First-principles data

* Ca6SbAs3 (space group Cmc21): r2SCAN+rVV10 ΔE(VB1–VB2) 0.00 eV
* YSc5N6 (space group C2/m): DFT (r2SCAN) ΔE(VB1–VB2) 0.00 eV
* Sr2MgSe3 (space group Pnma): r2SCAN+rVV10 ΔE(VB1–VB2) 0.05 eV
* Sr2CdBiSb (space group Cmc2_1): r2SCAN+rVV10 ΔE(VB1–VB2) 0.01 eV
* C26H20N2O2S4 (space group P-1): r2SCAN+rVV10 ΔE(VB1–VB2) 0.63 eV
* K2Pt(CN)4 (space group Pccn): DFT (r2SCAN) ΔE(VB1–VB2) 0.00 eV
* Sr6Au2N3Cl (space group P-3m1): DFT (r2SCAN) ΔE(VB1–VB2) 0.00 eV
* BaCa(CO3)2 (space group C2/c): DFT (r2SCAN) ΔE(VB1–VB2) 0.38 eV
* BaAl2Ge2O8 (space group C2/c): DFT (r2SCAN) ΔE(VB1–VB2) 0.00 eV
* AgC2N3 (space group Pnma): r2SCAN+rVV10 ΔE(VB1–VB2) 0.00 eV
* CaSn2F6 (space group C2/c): DFT (r2SCAN) ΔE(VB1–VB2) 0.37 eV
* BaC2O4 (space group P-1): DFT (r2SCAN) ΔE(VB1–VB2) 0.11 eV
* LiCd2InS4 (space group I-42m): DFT (r2SCAN) ΔE(VB1–VB2) 0.00 eV
* Cs3AuH4 (space group Imm2): r2SCAN+rVV10 ΔE(VB1–VB2) 0.05 eV
* CuAl5Se8 (space group P-42m): DFT (r2SCAN) ΔE(VB1–VB2) 0.00 eV
* TlSbBr4 (space group C2/c): r2SCAN+rVV10 ΔE(VB1–VB2) 0.00 eV
* RbLi2Be2H7 (space group Pnma): DFT (r2SCAN) ΔE(VB1–VB2) 0.00 eV
* Ba3CeSn2O9 (space group P-3m1): DFT (r2SCAN) ΔE(VB1–VB2) 0.00 eV
* Tl2SrF8 (space group C2/m): DFT (r2SCAN) ΔE(VB1–VB2) 0.02 eV
* orthorhombic SiSe2 (space group Ibam): r2SCAN+rVV10 ΔE(VB1–VB2) 0.69 eV
* C9H7AgBF4N7 (space group P2_1/m): r2SCAN+rVV10 ΔE(VB1–VB2) 0.02 eV
* Os3Al2Si3 (space group P-1): DFT (r2SCAN) ΔE(VB1–VB2) 0.56 eV
* Ag6SeSCl2 (space group P1): DFT (r2SCAN) ΔE(VB1–VB2) 0.29 eV
* CaHAsO4 (space group P2/c): DFT (r2SCAN) ΔE(VB1–VB2) 0.33 eV
* defect chalcopyrite CdAl2Te4 (space group I-4): r2SCAN+rVV10 ΔE(VB1–VB2) 0.00 eV
* C12H26Cl2N6O12Pd (space group P-1): r2SCAN+rVV10 ΔE(VB1–VB2) 0.75 eV
* TlY(SeO4)2 (space group C2/m): DFT (r2SCAN) ΔE(VB1–VB2) 0.31 eV
* CsAgCdF6 (space group Imma): DFT (r2SCAN) ΔE(VB1–VB2) 0.28 eV
* C8H4F3NO3 (space group Pnma): r2SCAN+rVV10 ΔE(VB1–VB2) 0.00 eV
* C12H10N2 (space group Pc): r2SCAN+rVV10 ΔE(VB1–VB2) 0.00 eV
* ZnV2Te2O10 (space group P-1): DFT (r2SCAN) ΔE(VB1–VB2) 0.35 eV
* K6Si2O7 (space group P2_1/c): DFT (r2SCAN) ΔE(VB1–VB2) 0.00 eV